Calculated properties

A two-dimensional crystal of Mn$_2$SSe$_2$ (parallel bilayer, Se-on-Se stacking) was studied in rVV10, where its work function Φ equals 5.41 eV.
Within r2SCAN, Ca$_2$Mg$_2$TaNbN$_6$ in P1, #1 (SL with (m, n) = (2, 2)) is found to have an enthalpy of formation of -1.32 eV atom⁻¹.
Within TASK, a two-dimensional crystal of PbAt$_2$ is found to have a computed electronic band gap of 3.35 eV.
Zr2CoNiGe2 in P21/c (2 + 2 superlattice) was studied in r2SCAN, where its density ρ equals 7.984 g/cc, its average nearest-neighbour interatomic distance equals 2.510 angstrom, its length of lattice vector a equals 7.783 angstrom, its lattice parameter b equals 7.267 angstrom, its unit cell dimension c equals 6.551 angstrom and its conventional unit cell angle β equals 90.09 degrees.
RuTe2 in Pa-3 was studied in PBEsol, where its enthalpy of formation equals -0.36 eV atom⁻¹. In experiments on RuTe2 (Pa-3), the formation enthalpy is -179 kJ/mol (pyrite type, 298 K).
Within HSE06+D3(BJ), samarium oxybromide (SmOBr) in P4/nmm, #129 is found to have a largest on-site spin moment of 4.905 μB.
Within r2SCAN, La$_2$Pd$_2$Ga$_4$SiGe in Pmn2$_1$, #31 (SL with (m, n) = (2, 2)) (remark: doubtful: the cells may differ in a second way, such as a distortion that only some of them made, so their differences needn't come from the stated change) is found to have a mean atomic volume of 19.3 A^3/atom.
Within WC, La$_2$TaNbO$_8$ in Cm, #8 (SL with (m, n) = (2, 2)) (remark: doubtful: it includes the strain energy of another functional's geometry) is found to have an enthalpy of formation of -3.33 eV atom⁻¹.
GdVO4 in I41/amd was studied in r2SCAN, where its largest on-site spin moment equals 6.751 μB.
BaAuSn in Pnma, #62 was studied in r2SCAN+SOC, where its average DOS within approximately ±0.4 eV of the Fermi level equals 0.558 states/eV per atom.
Within HSE06+BSE, KNaPo in P4/nmm, #129 is found to have a 50th-percentile optical transition energy of 3.670 eV.
Fe$_4$CoIr$_7$ in Cmmm, #65 was studied in BEEF-vdW (remark: not the ground state; doubtful: it includes the strain energy of another functional's geometry), where its enthalpy of formation equals 0.04 eV atom⁻¹.